With LDA on r²SCAN+rVV10 geometries, we obtain for a freestanding rutile-type TiO2 (P42/mnm) nanosheet with (100) faces and a thickness of 3 cation layers (bare) (remark: not checked against measurements; these methods wrongly put other TiO2 phases below rutile) a relative energy with respect to the bulk rutile phase (P42/mnm) of 663.2 meV per cation.